{"compound": "Rh (metallic rhodium)", "space_group": "Fm3̄m", "system": "substitutional lanthanum", "method": "RPBE on r²SCAN geometries", "remark": "not checked against measurements", "E_sol(La) vs. bulk La [eV]": 0.39}
{"compound": "TaC (tantalum monocarbide)", "space_group": "Fm3̄m", "system": "interstitial lithium atom", "method": "PBEsol on r²SCAN geometries", "remark": "not checked against measurements", "E_sol(Li) vs. bulk Li [eV]": 4.45}
{"compound": "Mo2N", "space_group": "I41/amd", "system": "Ag on N's site, rich limits set by the pure elements or spontaneous vacancies, ignoring other compounds", "method": "optB86b-vdW on r²SCAN geometries", "remark": "not checked against measurements; the host's order may not be its lowest; the perfect host can distort, which makes this less sure", "dissolution energy of Ag from bulk Ag (Mo-rich) [eV]": 7.10, "dissolution energy of Ag from bulk Ag (N-rich) [eV]": 7.60}
{"compound": "amorphous SiC:H dielectric whose H atomic fraction is 42% (represented by Si₄₀C₄₄H₆₀)", "system": "one HCl molecule, at one cell's lowest site, centred 1.76 Å from the nearest atom of the undisturbed glass, closest contact H to H 1.44 Å", "method": "PBE0-D3(BJ) on r²SCAN+rVV10 geometries", "remark": "not checked against measurements; the glass is a bond-switching model; for the intact gas, which may also react with the glass", "solution energy E_sol (gas-phase reference, negative = bound) [eV]": 0.16}
{"compound": "carbon-doped oxide (SiCOH) with two CH3 for every three Si (amorphous Si₂₇C₁₈O₄₅H₅₄ model)", "system": "one N2 molecule, at one cell's lowest site, centred 2.82 Å from the nearest atom of the undisturbed glass, closest contact N to H 2.68 Å", "method": "r²SCAN on r²SCAN+rVV10 geometries", "remark": "not checked against measurements; the glass is a bond-switching model", "solution energy E_sol (gas-phase reference, negative = bound) [eV]": -0.04}
{"compound": "TiB₂ (titanium diboride)", "space_group": "P6/mmm", "system": "titanium-site aluminum, rich limits set by the pure elements or spontaneous vacancies, ignoring other compounds", "method": "r2SCAN meta-GGA", "remark": "not checked against measurements; may not be converged with the cell's size", "dissolution energy of Al from bulk Al (Ti-rich) [eV]": 3.44, "dissolution energy of Al from bulk Al (B-rich) [eV]": 0.07}
{"compound": "excess W atom in non-crystalline Hf₄₁Si₁₁N₄₈", "system": "relaxed from the largest voids, mean over sites", "method": "RPBE on r²SCAN geometries", "remark": "not checked against measurements; a learned potential made the glass", "insertion energy relative to bulk W [eV]": 2.03}
{"compound": "Ti (titanium)", "space_group": "P6₃/mmc", "system": "interstitial fluorine atom, most stable site, F next to 6 Ti, F taken from HF with release of H2", "method": "r²SCAN+rVV10 on rescaled r²SCAN geometries", "remark": "not checked against measurements", "heat of solution without zero-point correction [eV]": -1.25, "solution energy with zero-point vibrational energy (ZPVE) evaluated at the r2SCAN level [eV]": -1.31}